Compound & Symmetry & System & Method & Result \\
\hline
LaCu2O4 & I41/a, #88 & neutral O vacancy, calculated in a cell of 28 atoms & PBEsol+DMFT & largest persistent d-electron local moment in the paramagnet 0.549 μB; maximum short-time (τ = 0) d-shell moment 0.901 μB \\
CrRh2Se4 & P-1, #2 & neutral Rh vacancy, calculated in a cell of 28 atoms & PBEsol+DMFT & largest persistent d-electron local moment in the paramagnet 3.486 μB; maximum short-time (τ = 0) d-shell moment 3.689 μB \\
edgarite (Nb3FeS6) & - & - & PBEsol+DMFT & largest persistent d-electron local moment in the paramagnet 2.493 μB; maximum short-time (τ = 0) d-shell moment 2.749 μB \\
W2CrSe4Te2 & P3m1 & Bi substituting for Se (site 1 of 4), 1 in 16 & PBEsol+DMFT & largest persistent d-electron local moment in the paramagnet 3.097 μB; maximum short-time (τ = 0) d-shell moment 3.402 μB \\
VS & P-6m2 & - & PBEsol+DMFT & largest persistent d-electron local moment in the paramagnet 0.308 μB; maximum short-time (τ = 0) d-shell moment 1.902 μB \\
MoIr3 & P63/mmc, #194 & Zr dopant on an Ir site, 16.7% Zr doping & PBEsol+DMFT & largest persistent d-electron local moment in the paramagnet 0.193 μB; maximum short-time (τ = 0) d-shell moment 1.789 μB \\
Fe4CoGa & P4/mmm & - & PBEsol+DMFT & largest persistent d-electron local moment in the paramagnet 2.344 μB; maximum short-time (τ = 0) d-shell moment 2.646 μB \\
Fe4Co3(0001) & R-3m, #166 & 11.3 Å slab & PBEsol+DMFT & largest persistent d-electron local moment in the paramagnet 2.820 μB; maximum short-time (τ = 0) d-shell moment 2.937 μB \\
ZrTiZn4 & F-43m & - & PBEsol+DMFT & largest persistent d-electron local moment in the paramagnet 1.134 μB; maximum short-time (τ = 0) d-shell moment 1.979 μB \\
6H-SiC & P63mc, #186 & Pd dopant on a Si site (site 3 of 3), 1 in every 24 substituted & PBEsol+DMFT & largest persistent d-electron local moment in the paramagnet 0.052 μB; maximum short-time (τ = 0) d-shell moment 0.901 μB \\
Cr23C6-type Co23B6 & - & Li dopant on a Co site (next to 3 B), 1 in every 23 substituted & PBEsol+DMFT & largest persistent d-electron local moment in the paramagnet 1.329 μB; maximum short-time (τ = 0) d-shell moment 1.789 μB \\
Y2Pd5PtSi & Cm, #8 & - & PBEsol+DMFT & largest persistent d-electron local moment in the paramagnet 0.015 μB; maximum short-time (τ = 0) d-shell moment 0.708 μB; mass enhancement m*/m 1.010 \\